Computed values

near-interface C_O with added F in a-SiO2/a-InGaZnO4 (model 2), 4.0 Å into the amorphous InGaZnO4 from interface 1 by TASK (remark: one site in one model; the glass itself may hold the carrier; includes a wider rearrangement of the stack; the same calculation in HSE06 missed its lab check) → transition level above valence band of amorphous InGaZnO4 (+3/+1) 1.84 eV
Al on Ga's site with added F near the interface of amorphous Al2O3 on amorphous InGaZnO4, 0.4 Å into the amorphous InGaZnO4 from interface 1 by TASK (remark: one site in one model; a metastable level in HSE06; includes a wider rearrangement of the stack; the same calculation in HSE06 missed its lab check) → transition level above valence band of amorphous InGaZnO4 (+2/+1) 1.07 eV, transition level above valence band of amorphous InGaZnO4 (+1/0) 1.13 eV